Simulation summary

## Ta8Co2AlGa (P422, tetragonal), -3% biaxial strain parallel to (001), zero out-of-plane strain
DFT (r2SCAN) results
mean distance to the nearest neighbour: 2.517 Å
shortest distance from Ga to its first shell of neighbours: 2.504 Å
longest distance from Ga to its first shell of neighbours: 2.681 Å

## Ti3V2Cr3 (Immm, orthorhombic)
DFT (r2SCAN) results
density of states within about 0.2 eV of the Fermi level: 1.275 states/eV per atom

## YSiNO2 (Imma)
hybrid DFT (HSE06) results
energy of formation: -2.47 eV/atom

## Ta2Ru (C2/m, monoclinic), +1.2% axial strain in the [100] direction
DFT (r2SCAN) results
density of states within about 0.2 eV of the Fermi level: 0.634 states/eV per atom
energy relative to the unstrained cell: 1.353 meV/atom
uniaxial stress, positive in tension: 2.319 GPa

## Fe3Ni (Cmmm, orthorhombic)
DFT-PBEsol results
remark: doubtful: two programs disagree under PBEsol
density of states within about 0.2 eV of the Fermi level: 1.109 states/eV per atom

## Ca2MnI6 (P-31m, trigonal), at a pressure of 1 GPa
DFT (LDA) results
largest spin moment on one atom: 4.162 μB
magnetocrystalline anisotropy (positive for an easy axis): -0.011 meV/atom
magnetocrystalline anisotropy per volume (positive for an easy axis): -0.055 MJ/m³
orbital moment of the most magnetic element: 0.042 μB

## LaAuO2 (Pnnm), +1% biaxial strain in the (010) plane
HSE06+BSE results
refractive index at 589 nm with excitons: 2.510

## Sr2ZrPdO6 (Fm-3m, cubic)
DFT-PBEsol results
remark: doubtful: two programs disagree under PBEsol
hole mass (harmonic mean over directions): 1.991 m_e

## C16H4Cl4N4 (P-1, triclinic), +1% biaxial strain parallel to (001), zero out-of-plane strain
r²SCAN+D3(BJ) results
remark: doubtful
mean electron mass: 3.73 m_e

## Si2C3 (Imma)
optB88-vdW results
density of states within about 0.2 eV of the Fermi level: 0.226 states/eV per atom

## Ga3B5N6Sb2 (Pm)
rev-vdW-DF2 results
calculated band gap: 0.00 eV

## Ge2Sn3ZnO6 (P4mm, tetragonal), at a pressure of 1 GPa
hybrid DFT (HSE06) results
calculated band gap: 1.12 eV

## CsIF (I4/mmm, tetragonal)
EV93 results
hole mass (harmonic mean over directions): 1.705 m_e

## C10H6S2 (P-1, triclinic), at a pressure of 0.5 GPa
PBEsol+D3(BJ) results
calculated band gap: 2.44 eV

## C7H8Se (P21, monoclinic)
HSE12 results
calculated smallest direct gap: 4.578 eV

## MgAg2SiTe4 (I-42m, tetragonal)
DFT (LDA) results
calculated band gap: 0.53 eV

## Fr3KBrCl3 (Amm2, orthorhombic)
hybrid DFT (HSE06) results
calculated band gap: 5.23 eV

## Pb4Hg3S6Se (R3m, rhombohedral)
PET-OMat-S (machine-learned potential) results
remark: without LO-TO splitting
top optical phonon: 245 cm-1

## SrLaZn2Si2 (P-3m1, trigonal), biaxial ε∥ = +1.5%, (0001) plane
DFT-PBEsol results
volume: 22.8 Å³/atom

## HfTiRhAg3 (P4mm, tetragonal)
SCAN results
reflectance at 589 nm: 51.24 %
refractive index at 589 nm: 3.477
extinction coefficient at 589 nm: 2.912
refractive index at 193 nm: 1.450
extinction coefficient at 193 nm: 2.237

## SrCd6Zn4 (P-6m2, hexagonal)
HISS results
calculated band gap: 0.00 eV

## copper niobate (C2/m, monoclinic)
TASK results
remark: not the ground state
calculated band gap: 1.08 eV
observed: CuNb2O6 (phase not stated): band gap 1.9 eV (powder, p-type, solution combustion synthesis, calcined at 600 C)

## KAg2AsCl6 (R3, rhombohedral), with the lattice vectors of KAg2SbCl6
TASK results
remark: doubtful
mean electron mass: 2.79 m_e

## Sn2PtS6 (P-3m1, trigonal)
r²SCAN+rVV10 results
remark: doubtful: it includes the strain energy of another functional's geometry
energy of formation: -0.56 eV/atom